Calculated properties

[rev-vdW-DF2] clean copper (100) surface, ordered monolayer of the phosphonic acid C11H26NO3P (R-PO(OH)2 → RPO3H* + ½ H2, R = 11-aminoundecyl), 5.26 molecules per nm², 2 per cell (remark: not checked against measurements): work function of the unfunctionalized surface = 4.81 eV
[r2SCAN] In-Ga-Zn oxide (amorphous, 1:1:4 metal atomic ratio), Zn atom (bonded to 4 O; to 5 O without the defect; 2.52 Å from the defect) at interstitial H (charge -1; as a hydroxyl; nearest metals Zn at 2.5 Å, Zn at 2.5 Å, In at 2.7 Å, Zn at 2.7 Å and Zn at 2.8 Å) (remark: not checked against measurements; a learned potential made the glass; metals trap two of the electrons, and in HSE06 such forms are almost never as stable as charge +1; includes a lasting rearrangement of the glass; without the cell's charged background, about 0.2 eV higher per unit of positive charge; with the core hole its sign may differ): initial-state contribution to the Zn 1s binding energy shift from the average over Zn atoms in the defect-free film = 0.05 eV, change in the atom's initial-state Zn 1s binding energy on introducing the defect = -0.34 eV
[r2SCAN] oxygen vacancy near the interface between Al2O3 and In-terminated InP(001), 0.1 Å into the amorphous Al2O3 from interface 1, the upper cation-terminated (001) face of InP against Al2O3, total charge +2, reaction: H in the O vacancy + H on a nearby anion → the vacancy + H2 (remark: one path at one site in one model; the reactants have a lower arrangement; only H's modes are counted; not checked against measurements): ΔZPE of the forward barrier for H = -0.130 eV, zero-point energy correction to the forward activation energy, with deuterium = -0.092 eV, zero-point vibrational energy correction to the reverse activation barrier, ordinary hydrogen (¹H) = -0.017 eV, zero-point energy correction to the reverse barrier for deuterium = -0.012 eV, zero-point energy contribution to ΔE of reaction, with hydrogen = -0.113 eV, reaction-energy shift from zero-point motion for ²H = -0.080 eV
[transition-state theory on rev-vdW-DF2//r2SCAN+rVV10] clean Si0.5Ge0.5(001)-2×1, strained to the lattice of Si (−2.0%), reaction PH3(g) → PH2* + H* (dissociative adsorption; PH2 goes to the Si atom and H to the Ge atom) at the two atoms of one dimer (bare Si and bare Ge), 2.36 nm² cell (remark: r2SCAN+rVV10 missed its lab check on barriers; one random arrangement of the alloy): base-10 logarithm of the rate constant (s⁻¹) at 800 °C, with the adsorbed state as the initial state = 8.6, base-10 logarithm of the rate constant (s⁻¹) at 1000 °C, with the adsorbed state as the initial state = 9.2
[r2SCAN] In-Ga-Zn oxide (amorphous, 1:4:1 metal atomic ratio), O atom (bonded to 1 In and 2 Ga; 2.68 Å from the defect) at an O vacancy (charge 0; the missing O was bonded to 3 Ga; nearest metals Ga at 1.5 Å, Ga at 1.6 Å, Ga at 2.6 Å, Ga at 3.5 Å and Zn at 3.5 Å) (remark: not checked against measurements; a learned potential made the glass; with the core hole its sign may differ): initial-state contribution to the O 1s binding energy shift from the average over O atoms in the defect-free film = -0.06 eV, change in the atom's initial-state O 1s binding energy on introducing the defect = -0.07 eV
[LDA + Kubo-Greenwood on PBEsol geometries] orthorhombic nickel monosilicide (No. 62), randomly distributed substitutional Cl on Si sites, 3.1 per 100 lattice sites, or 6% of the Si sites, atoms at rest, averaged over directions: residual resistivity ρ0 = 79.6 micro-ohm cm, ρ_res/c (c = defect concentration) = 25 μΩ cm per % of sites
[rev-vdW-DF2] bare (100)-oriented MgO surface, ordered monolayer of the amine C8H19N (R-NH2 → RNH2*, R = octyl) (remark: this kind of calculation missed its lab check): grafting density giving the lowest per-molecule energy (of 3.25, 3.79 and 4.55) = 4.55 molecules/nm²
[r2SCAN] monoclinic hafnium oxide (No. 14), Sc–Cu complex (Sc_{Hf}–Cu_{i}), net spin 1 μB at charge +1 and 0 μB at charge 0 (remark: this method missed its lab check): (+/0) charge transition level above the VBM = 2.09 eV, donor ionization energy (+/0) = 2.50 eV
[PBE0-D3(BJ)/SMD//B3LYP-D4] aqueous-phase scission of the silicon–oxygen bond in Si(OSiH3)(OH)2-OSiH3 (a molecular model for SiO2) by the F⁻ ion, no further explicit waters, etchant at 1 mol/L, associative path (remark: this method missed its lab check; the change with temperature is unreliable; with so few waters the barrier may be far off): lg(k/s⁻¹) per bond from Eyring theory at 80 °C and c(etchant) = 1 mol/L = 6.8
[DD-PBE0 on HSE06 geometries] wurtzite GaN (P63mc), Li on Ga's site next to P on N's site, charge +1, spin 1/2, about C1 symmetry, nucleus: N with 1 Li at 1.88 Å and 3 Ga at 1.89 to 1.91 Å, 2.94 Å from the atom with the most spin, mean of 2 alike (remark: this charge is never the stable one): ¹⁴N isotropic hyperfine coupling constant = 12.2 MHz, axial part b of the ¹⁴N hyperfine interaction (A∥ = a_iso + 2b) = 4.25 MHz, ¹⁴N NQCC = -1.70 MHz, Voronoi atomic spin population ρ = 0.083 electrons
[transition-state theory with Eckart tunneling on PBE0-D3(BJ)//ωB97X-D3(BJ)] the gas-phase abstraction Ta(CH3)3Cl2 + Cl → Ta(CH2)(CH3)2Cl2 + HCl (remark: not checked against measurements; overstated, as the saddle lies below the reactants): log10 of the bimolecular rate constant in cm³/(molecule·s) at 100 °C (high-pressure limit) = -9.4, log10 of the bimolecular rate constant in cm³/(molecule·s) at 200 °C (high-pressure limit) = -9.4, log10 of the bimolecular rate constant in cm³/(molecule·s) at 300 °C (high-pressure limit) = -9.4, log10 of the bimolecular rate constant in cm³/(molecule·s) at 400 °C (high-pressure limit) = -9.5
[r2SCAN+rVV10] α-cristobalite SiO2(101) with 4.9 single silanols per nm², band of the O-H stretch of hydrogen-bonded OH bonded to Si (the lower in wavenumber of 2 such; one mode per cell) at the reacting site after the step O-H* + Hf(OiPr)4 → O-Hf(OiPr)3* + iPrOH, 1.6 nm² cell (remark: the product may have lower forms): bond length averaged over the stretching bonds = 0.989 Å, Cartesian interatomic force constant along the bond = 37.1 eV/Å², hydrogen-to-oxygen distance in the hydrogen bond = 1.76 Å
[ωB97M-V/SMD//B3LYP-D4 with 12 explicit outer waters and a learned potential's vibrations] aqueous conversion of [Y(C3H2O4)(OH)(H2O)4] (capped trigonal prismatic, singlet, ligand bound by 2 carboxyl O) to [Y(C3H2O4)(OH)(H2O)6] (dodecahedral, singlet, ligand bound by 1 carboxyl O), balanced by liquid water; ligand, in any protonation state: malonate (remark: not checked against measurements; unsure by about 10 kJ/mol): change in standard Gibbs free energy at 25 °C = 4.0 kJ mol⁻¹
[LAK on r2SCAN geometries] amorphous In-Ga-O with In:Ga = 1:1, O atom (bonded to 1 In and 2 Ga; 3.65 Å from the defect) at an O vacancy with one H 2.1 Å away (charge -1; as H on metal; the missing O was bonded to 1 In and 2 Ga; the metals nearest to the vacant site are Ga at 1.4 Å, In at 1.7 Å, Ga at 2.5 Å, Ga at 3.4 Å and Ga at 3.4 Å) (remark: such values missed their lab check; a learned potential made the glass; the structure isn't a minimum in HSE06; metals trap two of the electrons, and in HSE06 such forms are almost never as stable as charge +1): ¹⁷O NMR quadrupolar coupling parameter C_Q = 5.88 MHz
[DD-RSH-CAM] rhombohedral LaAlO3 (R-3c), Mo on Al's site: shortest Mo–O bond length, q = 0 = 2.04 Å, Δr(Mo) from the lattice site, q = 0 = 0.00 Å, shortest Mo–O bond length, q = -1 = 2.08 Å, Δr(Mo) from the lattice site, q = -1 = 0.00 Å
[ωB97M-V/C-PCM//B3LYP-D4] aqueous cleavage of the Si-C bond of the corner unit SiH-CH2 of the Si4(CH2)6 cage, H-terminated at its other corners (cluster model of SiC), by OH⁻, 3 further explicit waters, etchant at 1 mol/L, direct path with no adduct (remark: this method missed its lab check; the change with temperature is unreliable): lg(k/s⁻¹) per bond from Eyring theory at 80 °C and c(etchant) = 1 mol/L = -8.4
[DD-PBE0 on HSE06 geometries] alpha-quartz germanium dioxide, Al–F complex (AlGe–FO), charge -1, spin 1/2, about C1 symmetry, nucleus: O with 2 Ge at 1.73 to 1.76 Å, 3.29 Å from the atom with the most spin (remark: this charge is never the stable one): isotropic part of the ¹⁷O hyperfine tensor = -11.8 MHz, A_dip(¹⁷O) (A∥ = A_iso + 2A_dip) = -0.88 MHz, ¹⁷O quadrupole coupling constant = -7.60 MHz, Voronoi atomic spin population ρ = 0.014 electrons
[HSE06 on r2SCAN+rVV10 geometries] P21/c Hf0.5Zr0.5O2 co-doped with 6.25% La and 3.12% Ce on the cation sublattice, charge-compensated by vacancies on 1.56% of O sites, stress-free, one quasi-random Zr15Hf14La2CeO63 cell (remark: not checked against measurements): relative energy with respect to the ferroelectric Pca2_1 phase = -29.9 meV per formula unit
[r2SCAN] ruthenium interfacial diffusion at the coincidence-lattice interface of Cu(111) against Si3N4(0001) in its β phase, matched at 9:1 surface cells, rotated by 0°, Si3N4 strained by -0.3% and -0.3% (remark: this method missed its lab check; an idealized interface): energy of substitutional Ru above the most favourable Ru configuration there = 0.00 eV, energy of the Ru_Cu–V_Cu pair relative to the most stable Ru state there = 0.69 eV, energy difference between the Ru interstitial or interstitialcy and the most stable state of Ru there = 0.43 eV
[r2SCAN on HSE06 geometries] monoclinic zirconia, Si–Si complex (SiZr–SiZr), charge -1, spin 1/2, about C1 symmetry, nucleus: Zr with 7 O at 2.03 to 2.31 Å, 5.79 Å from the atom with the most spin (remark: this charge is never the stable one): Voronoi atomic spin population ρ = 0.015 electrons
[r2SCAN] amorphous InGaZnO4 (cooled at 270 K/ps), Ga atom (bonded to 4 O; 2.88 Å from the defect) at interstitial H (charge -1; as a hydroxyl; nearest metals In at 2.4 Å, In at 2.6 Å, Zn at 2.6 Å, Zn at 2.8 Å and Ga at 2.9 Å) (remark: not checked against measurements; a learned potential made the glass; it may ionize in a larger cell; metals trap two of the electrons, and in HSE06 such forms are almost never as stable as charge +1; includes a lasting rearrangement of the glass; without the cell's charged background, about 0.2 eV higher per unit of positive charge; with the core hole its sign may differ): initial-state contribution to the Ga 1s binding energy shift from the average over Ga atoms in the defect-free film = -0.08 eV, change in the atom's initial-state Ga 1s binding energy on introducing the defect = 0.10 eV
[ωB97X-D3(BJ)] gas-phase OA reaction Rh(hfac)(CO)2 + H2O ⟶ RhH(hfac)(OH)(CO)2, hfac: hexafluoroacetylacetonate: entropy of activation at 298 K with respect to the free reactants (singlet channel, 1 bar standard state) = -131.9 J/(mol K), ΔZPE‡ (singlet, relative to separated reactants) = -2.9 kJ mol⁻¹
[r2SCAN with HSE06 band edges] cubic ordered Ga0.875Al0.125As (No. 216), Rh incorporated on the Ga sublattice (RhGa), an ordered alloy, on the 4a site with 4 As neighbours at a mean 2.46 Å (remark: spin-orbit coupling matters here, and is left out; less sure for a partly filled d or f shell; a charge may not be stable): (2+/+) charge transition level above the VBM = 0.05 eV, (2+/+) charge transition level below the CBM = 1.44 eV, (-/2-) charge transition level above the VBM = 1.41 eV, (-/2-) charge transition level below the CBM = 0.07 eV
[r2SCAN+rVV10] BPSG (Si28B6P4O75 model, Si:B:P = 14:3:2), reaction Si-O + HCl → Si-Cl + H-O of one molecule with one Si-O bond, at one 1.61 Å bond picked as typical, with the attacked Si bonded to 4 O, and the leaving O to 2 Si at an angle of 150° to the bond (remark: the glass is a bond-switching model): zero-point correction ΔE_ZPE for the intact molecule adjacent to the bond before reaction (vs. isolated molecule and pristine glass) = 0.05 eV, ZPE correction to the barrier measured from the separated reactants (free gas and empty glass) = 0.10 eV, change in zero-point energy on reaction (from the free molecule and the empty glass) = 0.13 eV